Computed values

## UIn₂Br₄Cl₂ [C2/m]
r2SCAN+U results
electron effective mass: 27.00 electron masses